Computed values

crystal  symmetry  system  functional  calculated bandgap energy [eV]
AlAs₈Ga₃In₄  P-4m2, no. 115  fixed In₄Ga₃AlSb₈ cell  AK13  0.00
Al₂RhZr  P4/mmm, no. 123  -  r²SCAN  0.00